DFT results

slab model of the monoclinic HfO2 (100) surface (P21/c, free-standing, 6 cation layers), O → NH substitution, 1 per 27 Å² on each side by r2SCAN+rVV10 (remark: not checked against measurements) -> mean d(M–O_2c) at the surface 1.99 Å, mean net Bader charge of surface O coordinated to 2 metal atoms -1.24 e, mean d(M–O_4c) at the surface 2.22 Å, mean net Bader charge of surface O coordinated to 4 metal atoms -1.38 e, mean d(M–OH) for surface OH bonded to 2 cations 2.14 Å, ⟨q_Bader⟩ of μ_2-OH at the surface -0.69 e
N_O in amorphous Ga-Zn oxide (Ga:Zn = 1:1), O site originally coordinated by two Ga at 1.80 and 1.83 Å and one Zn at 1.95 Å by HISS (remark: a learned potential made the glass; not checked against measurements, and a related check on crystals missed; a single hole may be bound too weakly; one site in one model) -> effective two-electron correlation energy (U_eff) 0.90 eV
(O2)_i in amorphous In–Ga–Zn–O (In:Ga:Zn = 2:3:1), site next to a void, relaxing at q = 0 to triplet O2 with no O–metal bonds by HISS (remark: a learned potential made the glass; not checked against measurements, and a related check on crystals missed; one site in one model) -> acceptor level (-/0) below Ec 1.33 eV
fluorinated bixbyite Y2O3(111) with 3.1 F/nm², reaction YCl2* + F* + SiCl4(g) → YCl3* + SiFCl3(g) at a top Y atom (originally bonded to 3 O and 3 F), simulation cell with a 1.94 nm² cross-section parallel to the surface by RPBE//r2SCAN+rVV10 (remark: not checked against measurements; a state may be metastable) -> reaction energy for uptake of the ligand -0.17 eV
gas-phase EI fragmentation pathway MnI(CO)2 + e⁻ → Mn(CO)2 + I⁺ + 2e⁻ by CCSD(T)//ωB97X-D3(BJ) (remark: not checked against measurements; includes a large, rough spin-orbit shift; spin-contaminated) -> thermochemical reaction threshold ΔE(0 K) 13.30 eV
HCl-adsorbed hydroxylated α-Al2O3 (0001) surface, 15.3 bridging OH groups/nm², molecular adsorption, coverage 0.73 nm⁻² by RPA@PBEsol//r2SCAN+rVV10 (remark: not checked against measurements; at best metastable, as a reacted form is lower in r2SCAN+rVV10) -> adsorption energy (negative if bound) -0.25 eV
the gas-phase dissociative electron attachment e⁻ + GeMe2I2 → GeMeI2⁻ + CH3 by ωB97M-V//ωB97X-D3(BJ) (remark: not checked against measurements) -> thermochemical reaction threshold ΔE(0 K) 0.07 eV
4H-SiC (P63mc) with Te on 2.78% of the Si sites (1.3×10²¹ cm⁻³), periodic array of neutral dopants, site beside 4 C (quasi-cubic), at the undoped r2SCAN lattice, site symmetry m, no spin-orbit coupling by HSE06 on r2SCAN geometries (remark: not checked against measurements) -> calculated undoped band-gap energy Eg0 3.137 eV
elementary step NH2NH* + * → NH2* + NH* on Rh(211) by non-spin-polarized r2SCAN+rVV10//rev-vdW-DF2 (remark: the same calculation in rev-vdW-DF2 missed its lab check; these minima needn't be the lowest) -> ΔE‡_fwd relative to the local minimum adjoining the TS on the reactant side 0.722 eV, reverse barrier height measured from the first local minimum past the saddle point 0.539 eV
cluster of 3 Pd atoms on a 1L h-BN sheet, most favorable adsorption geometry found, cluster unreacted with the surface by r2SCAN+rVV10 (remark: this method missed its lab check) -> island binding energy per atom with respect to well-separated adatoms (> 0 if bound) 0.61 eV, energy cost of splitting off one atom as an isolated adatom 1.30 eV, mean adsorption energy per atom relative to free atoms (positive = exothermic) 1.90 eV
[Cu(C3H6NO2)(H2O)] dissolved in water, T-shaped, singlet, ligand bound by 1 amine N and 1 carboxyl O; ligand, in any protonation state: β-alaninate by ωB97M-V/SMD//B3LYP-D4 with no outer waters -> orbital energy of the HOMO -8.284 eV, lowest unoccupied MO energy (orbital may be spatially diffuse) 0.659 eV, continuum-model energy of solvation -154.6 kJ/mol, molecular electric dipole moment 14.30 D
single H atom on a pristine freestanding hexagonal SiO2 bilayer by r2SCAN+rVV10 -> zero-point correction to the barrier to pass through the sheet from where it lands 0.02 eV
gaseous Ge(SiCl3)Cl3, name: trichloro(trichlorosilyl)germane by ωB97M-V without VV10//ωB97X-D3(BJ) -> μ_tot 1.55 D
the gas-phase ligand exchange Ni(CH2CHCH2)Cp + BH3 → NiHCp + BH2CH2CHCH2 by ωB97X-D3(BJ) -> entropy change of the reaction at 298 K and 1 bar 61.3 J/(mol K), reaction zero-point energy change ΔE_ZPE -0.3 kJ/mol
CaF2 [#225], substitutional As on the Ca site by DFT (r2SCAN) (remark: a lower state may be missing) -> unpaired electron count at charge -5 0.0
wurtzite GaN with Zn on 16.7% of the cation sites and Ti on 16.7% of the cation sites, stress-free, one quasi-random Ga32Zn8Ti8N48 cell, single domain by DFT (PBEsol) (remark: not checked against measurements) -> C11 298 GPa, C12 132 GPa, C13 110 GPa, C33 304 GPa, C44 74 GPa
Ga2O3 in the amorphous state, O vacancy holding one H (charge 0; as H on metal; the missing O was bonded to 3 Ga; nearest metals Ga at 1.6 Å, Ga at 1.8 Å, Ga at 2.0 Å, Ga at 3.2 Å and Ga at 3.4 Å) by HSE06 on r2SCAN geometries (remark: not checked against measurements; a learned potential made the glass; this form is never the stable one in HSE06) -> In, Ga and H hyperfine-induced ESR width (SD of the full spectrum about its centre) 81.2 mT, residual In, Ga and H hyperfine-induced ESR width without the dominant nucleus (SD of the full spectrum about its centre) 63.2 mT, normalized participation ratio of the spin density (~180-atom cell) 0.045
the gas-phase dissociative ionization e⁻ + nBuNH2 → CH3CH2CH2CHNH2 + H⁺ + 2 e⁻, parent molecule: butylamine by r2SCAN-D4//ωB97X-D3(BJ) -> thermochemical reaction threshold ΔE(0 K) 17.26 eV
rutile TiO2 with 2 Dy for Ti and 1 O vacancy in 16 formula units, lowest arrangement found, stress-free, space group P1, the ideal rutile cell's axes a ≤ b by PBEsol on r2SCAN+rVV10 geometries (remark: this method missed its lab check; the rutile cell is partly reconstructed; the rutile cell can't hold a distortion that may lower it) -> ion-clamped dielectric constant in the a direction 6.27, bb component of the electronic dielectric tensor 6.19, optical-frequency dielectric constant for E ∥ c 7.12
(001)-oriented SrRuO3/P4mm-PbTiO3/SrRuO3 heterostructure with SrO-terminated electrodes under short-circuit boundary conditions, 17 cation planes thick, ending in TiO2, cubic perovskite SrRuO3 strained to fit the film, abrupt single-domain model, with Hf in place of all the outermost cations at its top interface, polarized away from the top interface by TASK on r2SCAN+rVV10 geometries (remark: the same calculation in HSE06 missed its lab check; sensitive to spin; carriers spilled into the film in r2SCAN+rVV10, so barriers and fields reflect a pinned band edge, not the interface) -> n-type SBH (polarization away from the interface) 1.25 eV, electron barrier Φe at the interface with positive bound polarization charge -0.39 eV, p-type SBH (polarization away from the interface) 1.23 eV, p-type SBH (polarization into the interface) 2.87 eV
gaseous BI2, name: boron diiodide by ωB97M-V without VV10//ωB97X-D3(BJ) (remark: not checked against measurements) -> isotropic static electronic polarizability 13.1 Å3
gas-phase reaction Ta(OMe)5 → Ta(OMe)4 + OMe by PBE0-D3(BJ) -> R(Ta-O_LG) in the reactant, LG = leaving group 1.918 Å, total WMBO to the leaving ligand 0.88, relaxed force constant of the bond that breaks 325 N/m, q_Bader(LG), reactant (LG = leaving group) -0.61 e, ΔE_elec for dissociation into unrelaxed fragments 521 kJ/mol
gaseous RuCp(allyl)(CO), name: (allyl)(carbonyl)(cyclopentadienyl)ruthenium by ωB97M-V without VV10//ωB97X-D3(BJ) -> μ_tot 2.48 D
Cu(111) with adsorbed PCl3 and no other surface species or termination layer, molecular adsorption, coverage 1.14 nm⁻² by rev-vdW-DF2 (remark: the same calculation in r2SCAN+rVV10 missed its lab check; at best metastable, as a reacted form is lower in r2SCAN+rVV10) -> adsorption energy (negative if bound) -0.89 eV
gas-phase reaction Ge(triaz)2 → Ge(triaz) + triaz, triaz: 1,3-diisopropyltriazenido by a collision-limit estimate on ωB97M(2)//PBE0-D3(BJ) (remark: not checked against measurements) -> upper-limit estimate of log10(k∞ / s⁻¹) at T = 200 °C -10.7, upper-limit estimate of log10(k∞ / s⁻¹) at T = 300 °C -5.0, upper-limit estimate of log10(k∞ / s⁻¹) at T = 400 °C -1.0
the gas-phase reaction MoOF4 + SiH(OSiH3)3 → Mo(Si(OSiH3)3)(OH)F4, second reactant: a molecular model of a hydride; surface modeled: silica by ωB97X-D3(BJ) -> singlet TS entropy relative to isolated reactants (T = 298 K, p = 1 bar) -176.8 J/(mol K), ZPE correction to the singlet barrier height measured from the isolated reactants -3.7 kJ/mol
clean silicon (001) surface with a 2×1 reconstruction, reaction NH3(g) → NH2* + H* (dissociative adsorption) at the two atoms of one dimer (bare Si and bare Si), cell cross-section 2.36 nm² parallel to the surface by transition-state theory on r2SCAN+rVV10 (remark: this method missed its lab check on barriers) -> lg(k/s⁻¹), adsorbed state → TS, at 400 °C 6.5, lg(k/s⁻¹), adsorbed state → TS, at 600 °C 7.9, lg(k/s⁻¹), adsorbed state → TS, at 800 °C 8.8, lg(k/s⁻¹), adsorbed state → TS, at 1000 °C 9.5
Ca/Zr co-substituted wurtzite GaN with cation-site fractions of 25% Ca and 25% Zr, unstressed, one Ga24Ca12Zr12N48 SQS, uniform polarity inversion across the flat-layer hexagonal state by DFT (r2SCAN) (remark: the same calculation in r2SCAN+rVV10 missed its lab check; real films switch at far lower fields) -> intrinsic coercive field from the maximum slope of the switching path, forward 12.3 MV/cm, intrinsic switching field from the maximum slope of the energy path, backward 13.6 MV/cm
gas-phase dissociative ionization e⁻ + CH2OMe → CH3OCH + H⁺ + 2 e⁻, parent molecule: methoxymethyl radical by B2GP-PLYP-D3(BJ)//ωB97X-D3(BJ) (remark: not checked against measurements) -> thermochemical reaction threshold ΔE(0 K) 17.04 eV
amorphous SiO2 with 4.1 OH per nm², reaction [C4H10O3P]* + Ru(tmm)(CO)3 → [C4H10O3P]Ru(tmm)(CO)2* + CO (Ru(tmm)(CO)3 = tricarbonyl(trimethylenemethane)ruthenium) at a full inhibitor layer of butylphosphonic acid (bound by BuPO3H2 + OH* → PC4H10O3* + H2O; 3.4 per nm²), less one molecule per cell,, 1.45 nm² cell, gas at 10 Pa by transition-state theory on optB88-vdW//r2SCAN+rVV10 (remark: not checked against measurements; one patch of a glass that a learned potential made; the slab has a lower form; with estimated vibrations) -> kB T² d ln k_des/dT for the gaseous product at 250 °C 0.30 eV, log10 of the first-order rate constant for desorption of the gaseous product in s⁻¹ at 250 °C 12.3
amorphous InGaZnO_x (In/Ga/Zn molar ratio 4/2/3), In atom (bonded to 5 O; 3.62 Å from the defect) at interstitial H (charge +1; as a hydroxyl; nearest metals Zn at 2.5 Å, In at 2.6 Å, Ga at 2.6 Å, In at 3.3 Å and Ga at 3.4 Å) by DFT (r2SCAN) (remark: not checked against measurements; a learned potential made the glass; includes a lasting rearrangement of the glass; without the cell's charged background, about 0.2 eV higher per unit of positive charge; with the core hole its sign may differ) -> In 1s XPS binding energy shift (initial-state approximation) referenced to the mean of all In sites in the defect-free film -0.27 eV, change in the atom's initial-state In 1s binding energy on introducing the defect -0.01 eV
elementary step AlClF* → AlF* + Cl* at the Al/Ni-terminated (110) surface of NiAl by optB88-vdW//rev-vdW-DF2 (remark: the same calculation in rev-vdW-DF2 missed its lab check; the saddle has no imaginary mode on a rigid slab) -> Ea from the adsorbed reactant 0.66 eV